Computed values

At the RPBE level, the (001) surface of LaFeSi (P4/nmm, No. 129) shows an adsorption energy of atomic hydrogen at the GGA-RPBE level of -0.19 eV, a CH3 adsorption energy (RPBE) of 0.81 eV and a DFT-RPBE adsorption energy of atomic hydrogen minus that of CH3 of -1.00 eV.